Zn4GaSi (space group Pmmm, orthorhombic)
functional: DFT-LDA
remark: doubtful: it includes the strain energy of another functional's geometry
energy of formation: 0.1 eV per atom

Sr2CdCu (space group R3m, rhombohedral)
functional: DFT (PBEsol)
energy of formation: -0.1 eV per atom

CdZn3Pb2O8 (space group R-3m, rhombohedral)
functional: AM05
remark: doubtful: it includes the strain energy of another functional's geometry
energy of formation: -1.1 eV per atom

Ti2ZrMo2 (space group R-3m)
functional: r2SCAN meta-GGA
energy of formation: -0.1 eV per atom

BaSrRh4Ge2As2 (space group Amm2, orthorhombic)
functional: revTPSS
remark: doubtful: it includes the strain energy of another functional's geometry
energy of formation: -0.8 eV per atom

CuSbF6 (space group R-3)
functional: rVV10
remark: doubtful: it includes the strain energy of another functional's geometry
energy of formation: -2.1 eV per atom

HfHgCu4 (space group F-43m, cubic)
functional: DFT (PBEsol)
energy of formation: -0.2 eV per atom

CuZn2Ge (space group Pmm2, orthorhombic)
functional: r2SCAN meta-GGA
energy of formation: 0.2 eV per atom

SrNa2SiS3Se (space group Cm, monoclinic)
functional: HSE06 hybrid DFT
energy of formation: -1.4 eV per atom

Cs2GeCl5I (space group I4mm)
functional: BEEF-vdW
energy of formation: -1.5 eV per atom

TaV5Sn6 (space group Immm, orthorhombic)
functional: GAM
remark: doubtful: it includes the strain energy of another functional's geometry
energy of formation: 0.1 eV per atom

ScMoV4 (space group F-43m, cubic)
functional: vdW-DF2
remark: doubtful: it includes the strain energy of another functional's geometry
energy of formation: 0.1 eV per atom